Computed values

According to LDA+SOC, tetragonal NiAl<sub>2</sub>O<sub>4</sub> (I4<sub>1</sub>/amd) has a DOS within ~0.4 eV of E<sub>F</sub> of 0.447 states/eV per atom, a largest atomic spin magnetic moment of 1.532 μ_B and a maximum absolute m<sub>orb</sub> over all atomic sites of 0.260 μ_B. According to r2SCAN-L, orthorhombic VWB<sub>4</sub> (Pmmm) has a DOS within ~0.4 eV of E<sub>F</sub> of 0.484 states/eV per atom. At the DFT (PBEsol) level, a hafnium atom occupying a calcium lattice site in orthorhombic Ca<sub>2</sub>In<sub>8</sub>Sn (Cmmm) (substitution level 1/6) shows a DOS within ~0.4 eV of E<sub>F</sub> of 0.488 states/eV per atom. According to OFR2, a gold atom occupying an arsenic lattice site in cubic Cu<sub>3</sub>AsS<sub>4</sub> (P-43m) (substitution level 1/4) has a DOS within ~0.4 eV of E<sub>F</sub> of 0.529 states/eV per atom. At the HSE06 hybrid DFT level, monoclinic Sc<sub>4</sub>Ir<sub>2</sub>CoNi (C2/m) shows a DOS within ~0.4 eV of E<sub>F</sub> of 0.444 states/eV per atom. According to v2-sregTM, a bismuth atom occupying a molybdenum lattice site (site 3 of 3) in trigonal HfMoN<sub>2</sub> (P312) (substitution level 1/9) has a DOS within ~0.4 eV of E<sub>F</sub> of 0.333 states/eV per atom. According to HSE06+D3(BJ), a neutral vacancy on the selenium sublattice (site 2 of 5) in trigonal HfPt<sub>3</sub>Se<sub>5</sub>Te<sub>3</sub> (P3m1) (periodic cell with 36 atoms) has a DOS within ~0.4 eV of E<sub>F</sub> of 0.244 states/eV per atom. At the r2SCAN meta-GGA level, an arsenic atom occupying a tellurium lattice site (site 1 of 2) in trigonal Hf<sub>4</sub>SnSe<sub>8</sub>Te<sub>2</sub> (P3m1) (substitution level 1/6) shows a DOS within ~0.4 eV of E<sub>F</sub> of 0.110 states/eV per atom. According to DFT-LDA, tetragonal Ti<sub>2</sub>Rh (I4/mmm) has a DOS within ~0.4 eV of E<sub>F</sub> of 0.678 states/eV per atom. At the HSE06 hybrid DFT level, a cadmium atom occupying a nickel lattice site in tetragonal FePt<sub>2</sub>Ni (P4/mmm) (x_Cd = 12.5%) shows a DOS within ~0.4 eV of E<sub>F</sub> of 0.286 states/eV per atom, a near-E<sub>F</sub> spin polarization of -40.59 %, a total spin magnetic moment of the cell of 42.85 μ_B and a largest atomic spin magnetic moment of 3.745 μ_B. According to DFT (PBEsol), a neutral B vacancy in InBPAs (Pmm2) (32-atom cell) has a DOS within ~0.4 eV of E<sub>F</sub> of 0.225 states/eV per atom. At the vdW-DF3-opt1 level, Zn substituting for Pd (next to 11 Ag and 1 Pd) in Pd3Ag13 (Amm2) (1 in 6) shows a DOS within ~0.4 eV of E<sub>F</sub> of 0.284 states/eV per atom. At the DFT-LDA level, Cd substituting for In in Zr2InN (P63/mmc) (1 in 8) shows a DOS within ~0.4 eV of E<sub>F</sub> of 0.403 states/eV per atom. At the r2SCAN meta-GGA level, a neutral Cu vacancy (next to 10 Cu) in CaCu11Si (P-1) (26-atom cell) shows a DOS within ~0.4 eV of E<sub>F</sub> of 0.311 states/eV per atom. At the HSE06 hybrid DFT level, a tin atom occupying a germanium lattice site in orthorhombic Cu<sub>2</sub>GeS<sub>2</sub>Se (Imm2) (substitution level 1/5) shows a DOS within ~0.4 eV of E<sub>F</sub> of 0.008 states/eV per atom. At the HSE06 hybrid DFT level, a neutral native oxygen interstitial in trigonal Zr<sub>2</sub>O (P-3m1) (periodic cell with 27 atoms) shows a DOS within ~0.4 eV of E<sub>F</sub> of 0.271 states/eV per atom. At the AM05 level, a gallium atom occupying a silicon lattice site in anticotunnite Mg<sub>2</sub>Si (substitution level 1/16) shows a DOS within ~0.4 eV of E<sub>F</sub> of 0.262 states/eV per atom. According to DFT (PBEsol), a neutral aluminum-on-zirconium antisite in tetragonal Hf<sub>2</sub>ZrAl (P4/mmm) (periodic cell with 32 atoms) has a DOS within ~0.4 eV of E<sub>F</sub> of 0.798 states/eV per atom. At the HSE06 hybrid DFT level, Cu substituting for Au in Au12Ge (Im-3) (8.33% Cu) shows a DOS within ~0.4 eV of E<sub>F</sub> of 0.274 states/eV per atom. According to DFT (PBEsol), a tantalum atom occupying an yttrium lattice site in tetragonal MgLa<sub>2</sub>Y (P4mm) (substitution level 1/8) has a DOS within ~0.4 eV of E<sub>F</sub> of 1.181 states/eV per atom. According to DFT (PBEsol), Pb substituting for Bi in La5Cu2Bi (I4/mcm) (1 in 4) has a DOS within ~0.4 eV of E<sub>F</sub> of 1.273 states/eV per atom. According to DFT (PBEsol), a tantalum atom occupying a zirconium lattice site in rhombohedral NaZr<sub>2</sub>AsTe<sub>2</sub> (R-3m) (substitution level 1/8) has a DOS within ~0.4 eV of E<sub>F</sub> of 0.310 states/eV per atom. According to DFT (PBEsol), an aluminum atom occupying a silicon lattice site (site 5 of 5) in triclinic ordered Sn<sub>1.5</sub>Si<sub>2.5</sub>GeC<sub>3</sub> (P1) (substitution level 1/10) has a DOS within ~0.4 eV of E<sub>F</sub> of 0.065 states/eV per atom. At the DFT (PBEsol) level, a neutral Ir vacancy in Ba2IrO6 (P63mc) (54-atom cell) shows a DOS within ~0.4 eV of E<sub>F</sub> of 0.526 states/eV per atom. According to HISS, rhombohedral ordered Ga<sub>0.8</sub>Al<sub>0.2</sub>As<sub>0.2</sub>Sb<sub>0.8</sub> (R3m) has a DOS within ~0.4 eV of E<sub>F</sub> of 0.015 states/eV per atom. At the r2SCAN meta-GGA level, orthorhombic Rh<sub>2</sub>AgZn<sub>3</sub> (Cmmm) shows a DOS within ~0.4 eV of E<sub>F</sub> of 0.214 states/eV per atom. According to DFT-LDA, triclinic Sb<sub>3</sub>SeS<sub>2</sub> (P1) (remark: doubtful) has a DOS within ~0.4 eV of E<sub>F</sub> of 0.166 states/eV per atom. According to r2SCAN+SOC, an indium atom occupying a tin lattice site in tetragonal RuSn<sub>2</sub> (I4/mcm) (substitution level 1/16) has a DOS within ~0.4 eV of E<sub>F</sub> of 0.638 states/eV per atom. At the vdW-DF2 level, Ag substituting for Zn (site 3 of 3) in SrZn11 (I41/amd) (1 in 22) shows a DOS within ~0.4 eV of E<sub>F</sub> of 0.221 states/eV per atom. At the r2SCAN meta-GGA level, rhombohedral FeSnPb<sub>2</sub>O<sub>6</sub> (R3) shows a DOS within ~0.4 eV of E<sub>F</sub> of 0.214 states/eV per atom, a near-E<sub>F</sub> spin polarization of 98.84 % and a largest atomic spin magnetic moment of 3.459 μ_B. According to r2SCAN-L, a neutral niobium-on-vanadium antisite in rhombohedral Nb<sub>3</sub>WVC<sub>5</sub> (R3m) (periodic cell with 40 atoms) has a DOS within ~0.4 eV of E<sub>F</sub> of 0.428 states/eV per atom. According to DFT-LDA, a neutral Au vacancy (12-fold site) in CaAu6Ge2 (P4/mmm) (36-atom cell) has a DOS within ~0.4 eV of E<sub>F</sub> of 0.304 states/eV per atom.